Co3Ga (Fm-3m) by r2SCAN → calculated density 8.96 g/cc, formation energy ΔE_cp relative to the most competing phases 11 meV/atom, cohesion energy 4.34 eV per atom, density of states at the Fermi level 0.76 per eV per atom
Nb4O15Tc2 (C2/c) by r2SCAN → calculated density 5.44 g/cc, formation energy ΔE_cp relative to the most competing phases 27 meV/atom, cohesion energy 6.27 eV per atom
OsSbSe (P2_1/c) by r2SCAN+rVV10 → net magnetization 0.00 μB/atom
C3Fe2GaTi2 (P6_3/mmc), (10-11) face, NSP calculation by PBEsol → E_surf 2.31 J/m²
CeH4Y (P4/mmm) by r2SCAN → heat of formation -0.73 eV per atom
CrIrO5 (C2) by r2SCAN → B_0 168 GPa
ErRuO4 (P21/c) by HSE06 (remark: 4f levels left out) → computed band gap 1.89 eV
Ir2MnO5 (Cc) by r2SCAN+U → calculated density 10.13 g/cc, formation energy ΔE_cp relative to the most competing phases 147 meV/atom, density of states at the Fermi level 0.33 per eV per atom
bismuth manganite (BiMnO3) (P2_1/c) by r2SCAN+U → V/N 12.2 Å3/atom
vanadium monoxide (VO) (Pmmn) by r2SCAN+U → B_0 180 GPa
B5N3O3 (Cc) by r2SCAN → calculated density 2.21 g/cc, formation energy ΔE_cp relative to the most competing phases 29 meV/atom, cohesion energy 6.77 eV per atom
C10Ca3CrFe4Lu2 (Amm2) by PBEsol → computed band gap 0.00 eV
InTe2 (Pnma) by r2SCAN+rVV10 → net magnetization 0.00 μB/atom
AgCaO2 (Cmcm) by a learned potential, on a structure that the potential relaxed and DFT didn't → equilibrium volume V_0 from ML force field relaxation only (no DFT relaxation) 14.70 Å3/atom, energy of formation ΔE_f from a machine-learned interatomic potential at the geometry optimized with that potential rather than DFT -1.558 eV per atom, ΔE_MLIP vs. competing phases (MLIP-relaxed, not DFT-relaxed) 151 meV/atom
SmAlSF4 (Pm) by r2SCAN+rVV10 → V/N 14.0 Å3/atom
HoNiPb5 (Pmma) by r2SCAN → heat of formation -0.06 eV per atom
Be2MnSb (P2_1) by r2SCAN+rVV10 → maximum local moment m_max 4.02 μB, saturation magnetization 0.00 T, magnitude of the spin polarisation of the Fermi-level density of states 0.00 %
C135Li13Ti15 (Cmmm) by r2SCAN → calculated density 2.67 g/cc, density of states at the Fermi level 0.14 per eV per atom
MgMnSe6Ta2 (P1) by r2SCAN+rVV10 (remark: the magnetic order is undecided) → maximum local moment m_max 4.38 μB, saturation magnetization 0.10 T, magnitude of the spin polarisation of the Fermi-level density of states 4 %, FM stabilisation energy against the most favourable competing order -12 meV per magnetic atom
BaSi6N8 (Imm2) by the RPA on formation and cohesion (on r2SCAN's orbitals) → RPA formation energy -1.24 eV per atom, RPA cohesive energy 5.69 eV per atom
Au3SbSe4 (P-1) by r2SCAN+rVV10 → heat of formation -0.09 eV per atom
SbO2 (Pna21), (111) surface by r2SCAN → E_surf 1.03 J/m²
AgBiRuO4 (P-1) by r2SCAN+rVV10 → V/N 13.5 Å3/atom
CoGaSc (P-62m) by r2SCAN → B_0 103 GPa
Mn3Ni (P6_3/mmc) by r2SCAN → shear modulus 65 GPa, Young's modulus E 164 GPa
Al2CdGeP4 (I-4) by r2SCAN → shear modulus 45 GPa, Young's modulus E 115 GPa
Co3NiSn2 (P-3) by r2SCAN → V/N 15.5 Å3/atom
Sr2Cu2O5 (Pbam), double counting: following, bands: pbesol, kelvin: 600 by PBEsol+DMFT at 600 K → minimum of the magnetic-ion character at the VBM and at the CBM (DMFT, 0 if gapless or if the gap is set by a wide band) 0.00 %
Co2GeTe5 (C2/m) by r2SCAN+rVV10 → calculated density 7.03 g/cc, formation energy ΔE_cp relative to the most competing phases 99 meV/atom, cohesion energy 3.38 eV per atom, density of states at the Fermi level 0.30 per eV per atom
barium zirconium borate (BaZr(BO3)2) (R-3c) by r2SCAN → calculated density 4.37 g/cc, formation energy ΔE_cp relative to the most competing phases -29 meV/atom, cohesion energy 6.87 eV per atom
LiBe4BN4 (Pmmn) by r2SCAN → calculated density 2.72 g/cc, formation energy ΔE_cp relative to the most competing phases 188 meV/atom, cohesion energy 5.21 eV per atom
MnNTi (P4/nmm) by r2SCAN → shear modulus 123 GPa, Young's modulus E 292 GPa